Task: estimate the rev-vdW-DF2 result for a 2D form of Ti2Mo3S10 (space group Cm) (2 layers thick).
Answer: work function 6.12 eV

Task: estimate the HSE06 hybrid DFT result for Mg2SnSiAs4 (space group I-4).
Answer: energy of formation -0.41 eV/atom

Q: What does r2SCAN meta-GGA give for SrPb3O4 (space group Pm-3m)?
A: The volume is 17.6 Å³/atom.

Task: estimate the r2SCAN meta-GGA result for a neutral F interstitial in SnGe2 (space group Pmm2) (24-atom cell).
Answer: largest shift of a host atom 0.131 Å

Task: estimate the PET-MAD-S 1.6 (machine-learned potential) result for Mg2Cd2S2TeSe (space group P4/mmm).
Answer: energy of mixing from MgCdSSe and MgCdSTe in the P4/mmm structure 18.10 meV/atom

Q: What does SOGGA give for Mg4PdAu2 (space group R-3m)?
A: The energy of formation is -0.54 eV/atom.

Q: What does GW (G₀W₀@r2SCAN) give for BiSb3S2Se2Te2 (space group Pm)?
A: The calculated band gap is 0.49 eV.

Task: estimate the HSE06 hybrid DFT result for Hg2SiTe4 (space group I-42m).
Answer: calculated smallest direct gap 1.414 eV and hole mass (harmonic mean over directions) 0.230 m_e